Computed values

r2SCAN+D4 predicts that Ag7Zn3 (C2/m, monoclinic) (-1% (001) biaxial strain) has a volume of 16.0 Å3/atom.